First-principles data

Within LDA, monoclinic Be3Cu in #12 ((010) in-plane biaxial strain of -1%) is found to have an average volume per atom of 8.3 Å^3/atom.